Simulation summary

Compound  Space group  Method  Remark  Formation energy referenced to the I4/mmm phases of CaZn₂Si₂ and CaZn₂Ge₂ [meV/atom]
ordered CaZn₂Si₀.₅Ge₁.₅  #38  PET-MAD-S 1.6 (machine-learned potential)  doubtful: the cell and its end members may not have kept one structure  2.381